Calculated properties

Task: estimate the PBEsol+DMFT result for Mg2MnSe3 (space group Imm2).
Answer: theoretical band gap 2.81 eV

Q: What does rVV10 give for C10H22 (decane) (space group P-1, no. 2)?
A: The bulk modulus is 12 GPa.

Q: What does vdW-DF3-opt2 give for rock-salt InAs (space group Fm-3m) (at 1 GPa)?
A: The bulk modulus is 70 GPa.
As measured, InAs (rock-salt, Fm-3m) has a bulk modulus of 40.6 GPa (high-pressure phase, extrapolated to zero pressure, EDXD).

Task: estimate the r2SCAN result for PtCo2SiGe (space group Amm2, no. 38) (at 2 gigapascals).
Answer: density of states within about 0.4 eV of the Fermi level 0.459 states/eV per atom and largest spin moment on one atom 1.419 μB

Q: What does GLLB-SC give for Ge4SF6 (space group R3)?
A: The theoretical band gap is 4.84 eV.

Task: estimate the r2SCAN result for PtNiTe10 (space group C2/m, no. 12).
Answer: density of states within about 0.4 eV of the Fermi level 0.379 states/eV per atom

Task: estimate the r²SCAN+SOC result for PbSi8C (space group R3m, no. 160) (remark: doubtful).
Answer: density of states within about 0.2 eV of the Fermi level 0.110 states/eV per atom

Task: estimate the MACE-MPA-0 (machine-learned potential) result for Sn2Ni2VY (space group R3m, no. 160).
Answer: lowest optical phonon at the zone centre (negative if imaginary) 75.45 cm⁻¹

Task: estimate the WC result for Au3Pd4Cr (space group I4/mmm, no. 139) (moments aligned ferromagnetically).
Answer: density of states within about 0.4 eV of the Fermi level 0.794 states/eV per atom, spin polarisation near the Fermi level 43.63 % and largest spin moment on one atom 3.009 μB

Task: estimate the GFN1-xTB (tight binding) result for Ag8Al (space group I4/mmm).
Answer: bulk modulus 101 GPa

Q: What does mBJ give for GaIn6N7 (space group R3, no. 146) (+2.4% uniaxial deformation along [1-100])?
A: The theoretical band gap is 0.73 eV.

Task: estimate the r2SCAN result for Al3In3P5Sb (space group P3m1, no. 156).
Answer: lattice constant a 4.080 Å, lattice constant c 20.23 Å, density 3.996 g/cm³ and mean distance to the nearest neighbour 2.466 Å